First-principles data

crystal; space group; case; functional; remark; formation energy [eV]
SrPb2F6; Immm, no. 71; neutral vacant F site (Va_{F}) (10-fold site), 36-atom simulation cell, with respect to the elemental phases; DFT-r2SCAN; -; 5.76
Cd3Zn2S5; Imm2, no. 44; neutral interstitial Cd (Cd_{i}), 30-atom simulation cell, with respect to the elemental phases; DFT-HSE06; doubtful: it includes the strain energy of another functional's geometry; 3.82
SrCa2LaNi; P4/mmm, no. 123; neutral vacant Ni site (Va_{Ni}), 30-atom simulation cell, with respect to the elemental phases; DFT-HSE06; doubtful: it includes the strain energy of another functional's geometry; 0.52
RaHN; I4mm; neutral N vacancy, 24-atom cell, from the pure elements; OFR2; doubtful: it includes the strain energy of another functional's geometry; 1.61
Pb3SnTe4; Cmmm, no. 65; neutral vacant Pb site (Va_{Pb}) (site 2 of 2), 32-atom simulation cell, with respect to the elemental phases; BLYP; doubtful: it includes the strain energy of another functional's geometry; 1.49
KAuCdSe2; P-1, no. 2; neutral vacant Se site (Va_{Se}), 30-atom simulation cell, with respect to the elemental phases; DFT (LDA); doubtful: it includes the strain energy of another functional's geometry; 2.05
Ge8SiC; Imm2, no. 44; neutral vacant Ge site (Va_{Ge}) (site 7 of 8), 50-atom simulation cell, with respect to the elemental phases; r2SCAN+D3(BJ)-ATM; doubtful: it includes the strain energy of another functional's geometry; 1.89
Nb5W4Al; P4/mmm, no. 123; neutral vacant W site (Va_{W}) (14-fold site), 40-atom simulation cell, with respect to the elemental phases; PET-OMAD-S (machine-learned potential); -; 2.42
La6P3As2Bi; C2/m; neutral Xe interstitial, 36-atom cell, from the pure elements; DFT-PBEsol; -; 4.52
TiAl2; I41/amd; neutral Al vacancy (next to 8 Al and 4 Ti), 24-atom cell, Ti-rich; TPSS; doubtful: it includes the strain energy of another functional's geometry; 1.52
In3Se2; Fdd2; neutral Se interstitial, 30-atom cell, In-rich; rev-vdW-DF2; doubtful: it includes the strain energy of another functional's geometry; 1.72
Ir7Rh; Fm-3m; neutral Ir vacancy (next to 12 Ir), 32-atom cell, Rh-rich; PET-MAD-S 1.6 (machine-learned potential); -; 2.08
InAl5P5Sb; Cm, no. 8; neutral vacant P site (Va_{P}) (site 3 of 5), 36-atom simulation cell, with respect to the elemental phases; SevenNet-l3i5+D3(BJ) (machine-learned potential); -; 3.64
NaGeP; R3m, no. 160; neutral vacant P site (Va_{P}), 48-atom simulation cell, with respect to the elemental phases; PET-OMat-S (machine-learned potential); -; 2.14
InGa2Al3Sb6; Pm, no. 6; neutral vacant Ga site (Va_{Ga}) (site 1 of 2), 48-atom simulation cell, with respect to the elemental phases; DFT (LDA); doubtful: it includes the strain energy of another functional's geometry; 2.39
Ti2N2O; P1; neutral N vacancy (site 4 of 6), 30-atom cell, from the pure elements; DFT-r2SCAN; -; 1.65
Zr2BTe; P63/mmc, no. 194; neutral vacant B site (Va_{B}), 32-atom simulation cell, with respect to the elemental phases; PET-OMat-S (machine-learned potential); -; 2.08
MgCu2SbS4; I-42m, no. 121; neutral vacant Cu site (Va_{Cu}), 32-atom simulation cell, with respect to the elemental phases; DFT-r2SCAN; -; 0.53
In3AlP2Sb2; Amm2, no. 38; neutral antisite P on the Sb sublattice (P_{Sb}) (next to 4 In), 32-atom simulation cell, with respect to the elemental phases; DFT-HSE06; -; -0.58
Y4PtGa3; Cm, no. 8; neutral interstitial Ga (Ga_{i}), 32-atom simulation cell, with respect to the elemental phases; MACE-MPA-0 (machine-learned potential); -; 0.48
iodine; C2, no. 5; neutral vacancy (Va_{I}) (site 3 of 4), 24-atom simulation cell, with respect to the elemental phases; rVV10; -; 0.79
Ta2W2SSe7; Pm; neutral Se vacancy (site 7 of 7), 24-atom cell, from the pure elements; r2SCAN+rVV10+SOC; doubtful: it includes the strain energy of another functional's geometry; 3.44
GaAl5As6; Pmm2; neutral H interstitial, 24-atom cell, from the pure elements; PET-OMAD-S (machine-learned potential); -; 1.25
MnRhPt6; I4/mmm, no. 139; neutral antisite Rh on the Pt sublattice (Rh_{Pt}) (site 2 of 2), 32-atom simulation cell, with respect to the elemental phases; DFT-PBEsol; -; 0.12